DFT results

| Crystal | Space group | System | Method | Remark | Result |
|---|---|---|---|---|---|
| 4H-SiC | - | iron in an interstitial position, net spin 3 μB at charge +1 and 2 μB at charge 0, in a metastable form at charge +1 | HISS | such barriers missed their lab check, and real ones can be far lower | Marcus capture barrier (electron capture at charge +1) 0.77 eV; Marcus capture barrier (hole capture at charge 0) 1.67 eV |
| monoclinic ZrO2 | - | substitutional osmium on the zirconium site, net spin 2 μB at charge +2 and 3 μB at charge +1 | HSE | a lower electronic state was found; the carrier changes its orbital on the way; the host also self-traps holes; such barriers missed their lab check, and real ones can be far lower | Marcus capture barrier (hole capture at charge +1) 0.00 eV |
| diamond cubic Si | - | complex of zinc at a substitutional site and platinum at a substitutional site, net spin 0 μB at charge 0 and 1 μB at charge -1 | DD-r²SCAN | such barriers missed their lab check, and real ones can be far lower | Marcus capture barrier (electron capture at charge 0) 0.03 eV; Marcus capture barrier (hole capture at charge -1) 1.13 eV |
| sapphire (Al2O3) | - | gold in an interstitial position, net spin 0 μB at charge +1 and 1 μB at charge 0, in a metastable form at charge +1 | DD-r²SCAN | one charge is never the lowest (negative U); such barriers missed their lab check, and real ones can be far lower | Marcus capture barrier (electron capture at charge +1) 0.57 eV |
| m-HfO2 | - | substitutional palladium on the hafnium site, net spin 1 μB at charge -1 and 0 μB at charge -2, in a metastable form at charge -1 | r²SCAN | a lower electronic state was found; the carrier changes its orbital on the way; such barriers missed their lab check, and real ones can be far lower | Marcus capture barrier (electron capture at charge -1) 0.65 eV |
| monoclinic Ga2O3 | - | gallium monovacancy, on the Ga site with 4 O neighbours at a mean 1.84 Å, net spin 1 μB at charge -2 and 0 μB at charge -3, in a metastable form at charge -3 | DD-r²SCAN | one charge is never the lowest (negative U); an unsure charge correction; the host also self-traps holes; such barriers missed their lab check, and real ones can be far lower | Marcus capture barrier (hole capture at charge -3) 0.63 eV |
| β-Si3N4 | - | complex of a nitrogen monovacancy and a silicon-on-nitrogen antisite, on the N site with 3 Si neighbours at a mean 1.73 Å and the N site with 3 Si neighbours at a mean 1.74 Å, net spin 0 μB at charge +2 and 1 μB at charge +1, in a metastable form at charge +1 | HSE | such barriers missed their lab check, and real ones can be far lower | Marcus capture barrier (electron capture at charge +2) 1.06 eV; classical capture barrier from the configuration-coordinate curves (hole capture at charge +1) 1.20 eV; Marcus capture barrier (hole capture at charge +1) 0.94 eV |
| bixbyite In2O3 | Ia-3 | Cu on In's site, on the In site with 6 O neighbours at a mean 2.19 Å, net spin 2 μB at charge 0 and 1 μB at charge -1, in a metastable form at charge 0 | DD-r²SCAN | the host also self-traps holes; such barriers missed their lab check, and real ones can be far lower | Marcus capture barrier (hole capture at charge -1) 0.17 eV |
| Ge-I | - | antimony-vacancy complex, net spin 1 μB at charge -2 and 0 μB at charge -3 | HISS | other motions may carry the capture; the carrier moves to other atoms on the way, and a lower barrier may exist; such barriers missed their lab check, and real ones can be far lower | Marcus capture barrier (hole capture at charge -3) 0.97 eV |
| hexagonal La2O3 | - | substitutional manganese on the lanthanum site, net spin 2 μB at charge +2 and 3 μB at charge +1 | DD-r²SCAN | one charge is never the lowest (negative U); the host also self-traps holes; such barriers missed their lab check, and real ones can be far lower | Marcus capture barrier (hole capture at charge +1) 0.01 eV |
| zinc-blende SiGe | F-43m | Ga on Si's site next to a vacancy of Si, an ordered alloy, net spin 0 μB at charge -1 and 1 μB at charge -2 | HISS | the same atoms are lower as another defect; the spin is unsure; a lower electronic state was found; the pair isn't bound at some charges; such barriers missed their lab check, and real ones can be far lower | Marcus capture barrier (electron capture at charge -1) 0.25 eV; Marcus capture barrier (hole capture at charge -2) 0.91 eV |
| HfZrO4 | Pc | Mn on Hf's site, net spin 4 μB at charge -1 and 5 μB at charge -2 | DD-r²SCAN | the host also self-traps holes; such barriers missed their lab check, and real ones can be far lower | Marcus capture barrier (hole capture at charge -2) 0.37 eV |
| 2H-AlN | - | substitutional silicon on the nitrogen site, net spin 2 μB at charge +3 and 3 μB at charge +2 | HSE | one charge is never the lowest (negative U); the spin is unsure; a lower electronic state was found; one vibration describes it poorly; such barriers missed their lab check, and real ones can be far lower | Marcus capture barrier (electron capture at charge +3) 0.67 eV; classical capture barrier from the configuration-coordinate curves (hole capture at charge +2) 0.01 eV; Marcus capture barrier (hole capture at charge +2) 0.03 eV |
| wurtzite ZnO | P63mc | vacancy of Zn, net spin 2 μB at charge 0 and 1 μB at charge -1 | DD-r²SCAN | the carrier changes its orbital on the way; such barriers missed their lab check, and real ones can be far lower | Marcus capture barrier (electron capture at charge 0) 0.46 eV; Marcus capture barrier (hole capture at charge -1) 0.05 eV |
| α-quartz SiO2 | P3221 | substitutional phosphorus on the oxygen site, net spin 1 μB at charge +4 and 0 μB at charge +3, in a metastable form at charge +4 | r²SCAN | it has rearranged away from the named sites; one charge is never the lowest (negative U); an unsure charge correction; one vibration describes it poorly; one charge would lose its carrier to a band; from an extrapolated curve; such barriers missed their lab check, and real ones can be far lower | Marcus capture barrier (electron capture at charge +4) 2.04 eV; Marcus capture barrier (hole capture at charge +3) 0.73 eV |
| cubic diamond (C) | - | carbon vacancy, net spin 3 μB at charge -1 and 2 μB at charge -2 | r²SCAN | such barriers missed their lab check, and real ones can be far lower | Marcus capture barrier (electron capture at charge -1) 0.01 eV |
| wurtzite GaN | P63mc | substitutional silicon on the nitrogen site, net spin 1 μB at charge +2 and 2 μB at charge +1, in a metastable form at charge +2 | HSE | one charge is never the lowest (negative U); the same atoms are lower as another defect; the carrier changes its orbital on the way; such barriers missed their lab check, and real ones can be far lower | Marcus capture barrier (hole capture at charge +1) 0.00 eV |